Q: What does GGA-PBEsol give for V_O^× (next to 3 Pt) in a sheet of SnPt2O6 (periodic cell with 27 atoms)?
A: The ionization potential is 6.93 eV.

Task: estimate the r²SCAN result for an ultrathin sheet of In2ZrI6 (R-3) (number of layers: 3).
Answer: ionization potential 5.70 eV

Task: estimate the HSE result for the (001) MgCu4P2 surface (P42/mnm) (t_film = 3.7 Å).
Answer: ionization potential 4.70 eV

Q: What does DFT-LDA give for the (001) surface of BaSO4 (Pnma) (7.1 Å film)?
A: The ionization potential is 6.59 eV.

Task: estimate the DFT-LDA result for the (010) Si surface (P21/m) (7.7 Å slab, dangling bonds saturated with H).
Answer: ionization potential 5.23 eV

Q: What does DFT-LDA give for the (100) RbKMgH4 surface (I4mm) (t_film = 6.1 Å)?
A: The ionization potential is 3.31 eV.

Q: What does N12-SX give for the (001) Mg4VO5 surface (I4/m) (t_film = 6.4 Å) (remark: not the ground state)?
A: The ionization potential is 2.59 eV.

Q: What does HSE give for the (11-20) MgPb2S2Se surface (P3m1) (t_film = 4.1 Å)?
A: The ionization potential is 5.66 eV.

Q: What does r2SCAN+D3(BJ) give for an ultrathin sheet of PdPS (Pbcn) (number of layers: 2)?
A: The ionization potential is 5.86 eV.

Task: estimate the GGA-PBEsol result for the (001) YBiO4 surface (P2/c) (t_film = 10.9 Å).
Answer: ionization potential 7.30 eV

Task: estimate the r2SCAN+rVV10 result for an ultrathin sheet of SnPtSe4 (C2/m) (thickness 1 layer).
Answer: ionization potential 5.77 eV

Q: What does r²SCAN give for the (110) Pb2HgF6 surface (Immm) (t_film = 10.0 Å)?
A: The ionization potential is 7.10 eV.